[HSE06 on r²SCAN geometries] amorphous InGaZnO4 quenched at 3 K/ps, Ga atom (bonded to 4 O; 3.24 Å from the defect) at an O vacancy (charge 0; the missing O was bonded to 1 In, 1 Ga and 2 Zn; nearest metals Zn at 1.4 Å, Zn at 1.7 Å, In at 2.3 Å, Ga at 2.7 Å and Ga at 3.1 Å) (remark: such values missed their lab check; a learned potential made the glass; includes a lasting rearrangement of the glass): NQCC C_Q for Ga-71 = 3.7 MHz
[PBEsol] t-HfO2:Dy (P42/nmc) with 12.5% Dy on the cation sublattice and 3.12% charge-compensating V_O on the O sublattice, stress-free, one quasi-random Hf28Dy4O62 cell (remark: the same calculation in r2SCAN+rVV10 missed its lab check; the tetragonal cell is distorted, and is tetragonal only on average): energy relative to the polar orthorhombic Pca2_1 phase = -9.9 meV per formula unit
[r²SCAN] Si vacancy near the interface of SiO2 on Si(001) under 1.5% biaxial compression, 2.1 Å into the Si from interface 1, at a site bonded to 4 Si, Fermi level at the VBM of Si, against Si (remark: one site in one model; not converged with the cell's size; not checked against measurements): E_form(q = +2) = 2.62 eV
[RPBE] fcc Cu, Ru–vacancy pair (Ru_Cu–V_Cu), in the lowest form on its migration path (remark: a rival form or path lies close; the same calculation in PBEsol missed its lab check): algebraically smallest eigenvalue of Pij, the elastic dipole tensor (positive if the crystal expands) = -1.2 eV, median of the three elastic dipole tensor eigenvalues (positive when the crystal tends to expand) = -1.2 eV, largest eigenvalue of the defect force-dipole tensor (positive when the defect expands the lattice) = -1.1 eV
[rev-vdW-DF2//r²SCAN+rVV10] clean (0001) surface of ruthenium, reaction AlMe3 → AlMe2* + Me* (AlMe3 = trimethylaluminium) at a full inhibitor layer of bis(dimethylamino)dimethylsilane (bound by SiMe2(NMe2)2 → SiC6H17N2* + ½ H2; 1.9 per nm²), 1.57 nm² cell (remark: not checked against measurements; from a constrained structure, not a true saddle; the inhibitors move aside, over an unknown barrier; the top may be a constrained point on the way into the layer): ΔETS (vs. separated reactants) = -0.03 eV
[r²SCAN+rVV10] clean alpha-phase MoO3(010) substrate after OH adsorption, coverage 0.77 per nm², intact (remark: not checked against measurements): E_slab+ads − E_slab − E_ads,free = -0.30 eV
[PBEsol] polar Pca2₁ orthorhombic Hf0.5Zr0.5O2, (001) film at -2% biaxial strain, one quasi-random Hf16Zr16O64 cell, single domain, axis 1 the long one and 3 along the polarization as counted from fluorite (remark: not checked against measurements): elastic tensor component C44 = 90 GPa, elastic tensor component C55 = 100 GPa, elastic tensor component C66 = 146 GPa
[transition-state theory on r²SCAN+rVV10] clean (110) surface of tungsten, reaction Mo(NtBu)2(NMe2)2 → Mo(NtBu)2(NMe2)* + NMe2* (Mo(NtBu)2(NMe2)2 = bis(tert-butylimido)bis(dimethylamido)molybdenum) at a full inhibitor layer of (dimethylamino)trimethylsilane (bound by SiMe3(NMe2) → SiC5H14N* + ½ H2; 2.0 per nm²), less one molecule per cell,, 1.48 nm² cell, gas at 10 Pa (remark: not checked against measurements; an unconfirmed saddle; the inhibitors move aside, over an unknown barrier; the product can fall back, so it assumes a further step that takes 1 s; with estimated vibrations): log₁₀ of the net reaction rate per surface site (s⁻¹) at 150 °C, side reactions ignored = 2.9, log₁₀ of the net reaction rate per surface site (s⁻¹) at 250 °C, side reactions ignored = 2.3, log₁₀ of the net reaction rate per surface site (s⁻¹) at 350 °C, side reactions ignored = 2.0
[ωB97M-V//PBE0-D3(BJ)] the gas-phase reaction Cr(dmp)3 → Cr(dmp)2 + dmp, dmp: 3-dimethylaminopropyl (remark: not checked against measurements): enthalpy of bond dissociation at 298 K = 158.5 kJ mol⁻¹, ΔGr at 298 K and 1 bar = 85 kJ mol⁻¹, ΔGr at 500 K and 1 bar = 36 kJ mol⁻¹, ΔGr at 700 K and 1 bar = -13 kJ mol⁻¹
[RPBE on rescaled rev-vdW-DF2 geometries] Ag in place of one Ir atom 3.5 Å below the Si-terminated IrSi(011) surface, axes b < a < c (remark: the same calculation in rev-vdW-DF2 missed its lab check on pure metals): substitution energy of Ag for Ir relative to bulk Ag and bulk Ir = 1.44 eV
[r²SCAN] amorphous indium gallium oxide with an atomic In:Ga ratio of 1:2, O atom (bonded to 3 Ga; 3.08 Å from the defect) at an O vacancy (charge +2; the missing O was bonded to 1 In and 2 Ga; nearest metals Ga at 1.7 Å, Ga at 1.9 Å, In at 2.2 Å, In at 3.2 Å and Ga at 3.5 Å) (remark: such values missed their lab check; a learned potential made the glass): ¹⁷O C_Q = 6.18 MHz, electric-field-gradient (EFG) asymmetry η = 0.33
[a collision-limit estimate on ωB97M-V//PBE0-D3(BJ) with Lindemann falloff] gas-phase reaction [CH3][N]1[SiH]2[N]([CH3])[C]12[CH3] → [CH3][N]1[Si]2[N]([CH3])[C]12[CH3] + H (remark: not checked against measurements): decadic logarithm of the maximum rate coefficient in s⁻¹ at 300 °C in 100 Pa of N2 = -11.4
[r²SCAN+rVV10] a free-standing (101) film of 5 cation layers cut from tetragonal (P42/nmc) Hf0.5Zr0.5O2, indexed on a 3.6 × 3.6 × 5.2 Å cell, Hf and Zr in alternate planes, with 4 HF taken up on each face per 45 Å² cell (remark: not checked against measurements; it may have no barrier to the lower form; sensitive to the arrangement of H; only metastable): ECN of cation layer 1 from the higher-vacuum-level face = 6.0, ECN of cation layer 2 from the higher-vacuum-level face = 6.6, ECN of cation layer 3 from the higher-vacuum-level face = 6.6, ECN of cation layer 4 from the higher-vacuum-level face = 6.6, ECN of cation layer 5 from the higher-vacuum-level face = 6.0
[ωB97M-V/SMD//B3LYP-D4] aqueous cleavage of the Si-O bond of Si(OH)-O at a bridgehead of the cage Si(OSiH2O)3SiH (a cluster model of SiO2) by acid hydrolysis with H3O⁺, 3 further explicit waters, etchant at 1 mol/L, associative path (remark: this method missed its lab check; probably too high, as the hydronium must stay beside the bond): electronic energy of the post-reaction complex with respect to the separated reactants = -30.5 kJ mol⁻¹
[HSE06-D3(BJ)//r²SCAN+rVV10] a-SiO2 with a surface OH coverage of 4.1 per nm², reaction C6H4N3* + H* → benzotriazole at a full inhibitor layer of benzotriazole (bound by benzotriazole + OH* → C6H4N3* + H2O; 2.1 per nm²), 1.45 nm² cell (remark: r2SCAN+rVV10 missed its lab check on layers' densities and losses; one patch of a glass that a learned potential made; the slab has a lower form): reaction energy to the adsorbed products = 1.94 eV, reaction energy to the separated products = 2.94 eV, reaction energy for desorption of the gaseous product = 1.00 eV
[RPBE] vacant O site near the amorphous SiO2/monolayer MoS2 interface, 2.5 Å into the amorphous SiO2 from interface 1, total charge 0, reaction: Si-Si + H2O → Si-OH + H-Si (remark: one path at one site in one model; not checked against measurements): ETS − E(site⁰) − E(H2O, gas) = 1.11 eV, relative energy of the final state (zero: separated neutral site and H2O gas molecule) = -1.96 eV
[r²SCAN] interstitial oxygen near the interfaces of a HfO2/SiO2 bilayer dielectric on Si(001), 1.1 Å into the amorphous SiO2 from interface 1, the upper (001) face of Si against SiO2, bonded to 2 Si at charge 0, bonded to 2 Si at charge -2 (remark: one site in one model; the defect moves or rebonds away from this site; not converged with the cell's size; its depth differs with its charge; the same calculation in HSE06 missed its lab check): defect effective U parameter centered on charge state -1 = -8.71 eV
[CCSD(T)//ωB97X-D3(BJ)] gas-phase dissociative ionization e⁻ + SiMe2(SH) → SiMe2 + SH⁺ + 2 e⁻ (remark: not checked against measurements): thermochemical threshold Eth(0 K) = 13.15 eV
[r²SCAN-D4//ωB97X-D3(BJ)] gas-phase dissociation MoO2(OEt) → MoO(OEt) + O (remark: not checked against measurements): BDE(0 K) = 6.56 eV
[r²SCAN+rVV10] Si(100)-(2×1) surface made up of H–Si–Si–OH dimers with all OH groups on one side of the row, band of the symmetric C-H stretch of CH2 bonded to C and N (the lower in wavenumber of 2 such; one mode per cell) at the reacting site after the step O-H* + Hf(NEtMe)4 → O-Hf(NEtMe)3* + HNEtMe, 1.2 nm² cell (remark: the product may have lower forms): average bond length for the stretching mode = 1.104 Å, Cartesian spring constant between the bonded atoms along the internuclear axis = 26.6 eV/Å²
[transition-state theory on rev-vdW-DF2//r²SCAN+rVV10] a-Ta2O5 with a surface OH coverage of 4.7 per nm², reaction [C5H7O2]* + Ru(tmm)(CO)3 → [C5H7O2]Ru(tmm)(CO)2* + CO (Ru(tmm)(CO)3 = tricarbonyl(trimethylenemethane)ruthenium) at a full inhibitor layer of acetylacetone (enol) (bound by Hacac + OH* → C5H7O2* + H2O; 3.1 per nm²), 1.27 nm² cell, gas at 10 Pa (remark: not checked against measurements; an unconfirmed saddle; one patch of a glass that a learned potential made; the slab has a lower form; with estimated vibrations): log10[k(250 °C)/s⁻¹] for the adsorbed precursor state reacting = -7.9
[scalar-relativistic CCSD(T)] Ge + Ba system (two neutral atoms in free space), lowest electronic state found, relative to the separate atoms (remark: not checked against measurements): interatomic potential energy U(r) at r = 2.6 Å = -0.698 eV
[ωB97M-V//r²SCAN+rVV10] α-Al2O3(0001) slab with a fluorinated surface holding 15.3 F per nm², reaction Al(acac)* + F* + Sn(acac)2(g) → Al(acac)2* + SnF(acac)(g) at a top Al atom (originally bonded to 3 O and 3 F), 1.37 nm² cell (remark: not checked against measurements; a state may be metastable): reaction energy for uptake of the ligand = -0.10 eV
[binary-encounter-Bethe (BEB) theory on Hartree-Fock orbitals with an ωB97M-V threshold] gaseous SeH(OiPr), name: hydrido(isopropoxo)selenium (remark: not checked against measurements): electron-impact ionization rate constant (Maxwellian EEDF, Te = 2 eV) = 3.8e-16 m³/s, electron-impact ionization rate constant (Maxwellian EEDF, Te = 3 eV) = 2.8e-15 m³/s, electron-impact ionization rate constant (Maxwellian EEDF, Te = 5 eV) = 1.8e-14 m³/s, electron-impact ionization rate constant (Maxwellian EEDF, Te = 10 eV) = 9.1e-14 m³/s
[DD-RSH-CAM] rutile (TiO2), Mn at an interstitial site (Mn_i): shortest Mn–O bond length, q = +7 = 1.79 Å, shortest Mn–O bond length, q = +4 = 1.80 Å, shortest Mn–O bond length, q = +3 = 1.80 Å, shortest Mn–O bond length, q = +2 = 1.94 Å, shortest Mn–O bond length, q = +1 = 1.93 Å
[PBEsol on rescaled r²SCAN geometries] TiAlN2 (space group I4_1/amd, no. 141), hydrogen trapped by the aluminum vacancy, H next to 1 N, one Ti atom moved from its own site to a site of Al, including the vacancy's formation, H taken from H2 gas, removed Al referred to the pure element (remark: not checked against measurements): dissolution energy neglecting zero-point vibrations = 1.61 eV, dissolution energy with r2SCAN zero-point correction = 1.78 eV
[r²SCAN+rVV10] otherwise H-covered Si(001)-2×1, reaction NH3(g) → NH2* + H* (dissociative adsorption) at the two atoms of one dimer (bare Ge and bare Ge), 2.36 nm² cell (remark: not checked against measurements): adsorption energy of the reactant before it reacts (negative values mean binding) = -1.16 eV, ΔE_rxn from the separated reactants to the product = -1.25 eV
[r²SCAN + Boltzmann transport with a constant mean free path] Pt3Bi2S2 (space group I2_13, no. 199), r2SCAN structure (remark: this method missed its lab check; the bands' parts of the mean Hall coefficient nearly cancel, so unequal scattering could change even its sign): Hall carrier density at 295 K from the absolute value of the average Hall coefficient = 4.59 ×10²² cm⁻³, Hall mobility per nm of mean free path at 295 K = 0.378 cm2/V·s
[HSE06] 4H-SiC, C self-interstitial (C_i), net spin 1 μB at charge +1 and 2 μB at charge 0 (remark: the spin is unsure; such barriers missed their lab check, and real ones can be far lower): classical barrier to electron trapping by the defect in charge state +1, from configuration-coordinate curves = 0.70 eV, Marcus electron-capture barrier, q = +1 = 0.64 eV, nonradiative hole capture barrier in the Marcus approximation, charge state 0 before capture = 0.62 eV
[PBEsol + Landauer transport] Cu at the Σ5 (310)[001] symmetric tilt grain boundary in fcc Al, interstitial, 0.99 solute atoms per nm² (remark: the same calculation in r2SCAN missed its lab check on pure metals' clean boundaries; may not be converged): increase in resistance-area product over the clean boundary = -0.001 fΩ m², RA product = 0.316 fΩ m², mean electron reflectance = 32.4 %, conductance per area from the Landauer formula = 1.024 ×10¹⁵ S/m²
[r²SCAN] amorphous indium zinc oxide with an atomic In:Zn ratio of 1:2, O vacancy (charge +1; the missing O was bonded to 4 In; nearest metals In at 1.9 Å, In at 2.1 Å, In at 2.5 Å, Zn at 2.9 Å and In at 2.9 Å) (remark: not checked against measurements; a learned potential made the glass; it may ionize in a larger cell; this form is never the stable one in HSE06): RMS field spread σB of the whole In, Ga and H EPR hyperfine pattern about its center of gravity = 213.6 mT, standard deviation σ of the entire In, Ga and H hyperfine pattern in ESR after removing the nucleus with the largest contribution = 96.8 mT, spin delocalization (participation ratio, fraction of the ~160-atom cell) = 0.081
[ωB97X-D3(BJ)] gaseous In(allyl)2⁻, singlet, anion of: bis(allyl)indium: charge on the In atom from Hirshfeld population analysis (HPA) = 0.01 e, Hirshfeld charge on each allyl ligand = -0.51 e